DFT results

We ran r2SCAN+rVV10 on P42/nmc-phase HfO2 whose cation sites are 6.25% Er and whose O sites are 1.56% vacant, the vacancies compensating the dopant (clamped to the polar phase's (001) plane at -2% biaxial strain, in its own lowest orientation, one quasi-random Hf30Er2O63 cell) and found that its Bader charge of Er (average) is 2.23 e, its Bader charge of Hf (average) is 2.73 e and its Bader charge of O (average) is -1.37 e.